DFT results

Compound; Symmetry; System; Theory; Result
TiSn3S4Te4; C2/m; P substituting for S, 1 in 12; r²SCAN; energy of substitution 1.83 eV
trigonal Ta3Cr8Ga; P3m1; Mo at the Cr position (site 2 of 4), 1 out of 24; r²SCAN; D(E) averaged from about 0.4 eV below to about 0.4 eV above E_F 0.725 states/eV per atom